First-principles data

With r2SCAN ΔSCF on r2SCAN+rVV10 geometries, we obtain for an N atom (bonded to 2 C and Si) of intact adsorbed SiMe(NMe2)3 on adsorbate-free Cu(111) (adsorbed at an areal density of 1.14/nm²) (remark: not checked against measurements) an initial-state part of the N 1s shift (relative to N bonded to 2 C and Si in gaseous SiMe(NMe2)3, after adding the adsorbate-free surface's work function) of 2.28 eV.